r2SCAN+rVV10 run on Mn2AsPTe6, freestanding sheet finished: largest spin moment on one atom = 3.551 μB
revPBE run on MgNiO2 in P-3m1 finished: largest spin moment on one atom = 1.627 μB
r²SCAN run on LiFeVO4 in Cmcm finished: largest spin moment on one atom = 3.650 μB
PBE run on VSeTe, freestanding sheet, +1% biaxial strain in its plane finished: largest spin moment on one atom = 1.083 μB, energy relative to the unstrained cell = 1.853 meV/atom, mean in-plane stress, positive in tension = 0.895 N/m